First-principles data

Formula; Symmetry; Case; Theory; Result
SnPbSTe; Cm; -; PBE; "lattice parameter along the a axis 7.686 angstrom; cell length b 4.368 angstrom; cell length c 7.580 angstrom; density 6.733 g cm⁻³; mean nearest-neighbor separation 2.928 angstrom; β angle of the conventional unit cell 109.8 degrees"
Rh4SbAs; R-3m; P substituting for As, 14.3% P; PBEsol; "lattice parameter along the a axis 4.109 angstrom; cell length c 20.15 angstrom; average bond length at the dopant site (8 nearest neighbors) 2.409 angstrom; relative change in volume per atom -0.631 %"